| compound | space group | theory | remark | ωLO(q → 0) [cm-1] |
|---|---|---|---|---|
| stibnite Sb2S3 | Pnma | r²SCAN+rVV10 | the highest of several in any direction | 345 |